First-principles data

Q: What does r2SCAN+U give for In7GeV8O28 (P1)?
A: The maximum atomic magnetic moment μ_max is 1.31 μB, the saturation magnetization is 0.00 T and the energy of the lowest non-ferromagnetic order relative to the ferromagnetic state is -7 meV per magnetic atom.

Task: estimate the r2SCANh result for GeV4Se8 (I-4m2) (remark: the magnetic order is undecided).
Answer: maximum atomic magnetic moment μ_max 1.87 μB and saturation magnetization 0.00 T

Task: estimate the r2SCAN result for Zr2Mn3Ir (R-3m) (remark: the magnetic order is undecided).
Answer: maximum atomic magnetic moment μ_max 3.22 μB, saturation magnetization 0.29 T, magnitude of the spin polarization at the Fermi level 15 % and energy of the lowest non-ferromagnetic order relative to the ferromagnetic state -7 meV per magnetic atom

Q: What does r2SCAN give for Y2FeGe4 (Amm2)?
A: The maximum atomic magnetic moment μ_max is 2.08 μB, the saturation magnetization is 0.00 T, the magnitude of the spin polarization at the Fermi level is 0.00 % and the energy of the lowest non-ferromagnetic order relative to the ferromagnetic state is -65 meV per magnetic atom.

Task: estimate the r2SCANh result for Ni3AlO6 (R3) (remark: the magnetic order is undecided).
Answer: maximum atomic magnetic moment μ_max 1.61 μB and saturation magnetization 0.00 T

Task: estimate the r2SCAN result for CaNi2F6 (Pbcn).
Answer: maximum atomic magnetic moment μ_max 1.71 μB, saturation magnetization 0.00 T and energy of the lowest non-ferromagnetic order relative to the ferromagnetic state -10 meV per magnetic atom

Q: What does r2SCAN+U give for LaFe(BO3)2 (R-3)?
A: The maximum atomic magnetic moment μ_max is 4.08 μB, the saturation magnetization is 0.00 T and the energy of the lowest non-ferromagnetic order relative to the ferromagnetic state is -7 meV per magnetic atom.

Q: What does r2SCAN give for Ba8RuNb7O28 (P1) (remark: the magnetic order is undecided)?
A: The maximum atomic magnetic moment μ_max is 0.45 μB, the saturation magnetization is 0.01 T and the energy of the lowest non-ferromagnetic order relative to the ferromagnetic state is 0.0 meV per magnetic atom.

Q: What does r2SCAN give for MnRh6Zn5 (Cmmm)?
A: The maximum atomic magnetic moment μ_max is 3.64 μB, the saturation magnetization is 0.00 T, the magnitude of the spin polarization at the Fermi level is 0.00 % and the energy of the lowest non-ferromagnetic order relative to the ferromagnetic state is -51 meV per magnetic atom.

Task: estimate the r2SCAN+rVV10 result for ZrGeTe3 (C2/m).
Answer: maximum atomic magnetic moment μ_max 0.27 μB, saturation magnetization 0.00 T, magnitude of the spin polarization at the Fermi level 0.00 % and energy of the lowest non-ferromagnetic order relative to the ferromagnetic state -12 meV per magnetic atom

Task: estimate the r2SCAN+U result for KMo(PO4)2 (C2/m) (remark: the magnetic order is undecided).
Answer: maximum atomic magnetic moment μ_max 0.58 μB, saturation magnetization 0.07 T and energy of the lowest non-ferromagnetic order relative to the ferromagnetic state -0.1 meV per magnetic atom

Task: estimate the r2SCAN result for Zn15PdO12S4 (P1) (remark: the magnetic order is undecided).
Answer: maximum atomic magnetic moment μ_max 1.00 μB and saturation magnetization 0.05 T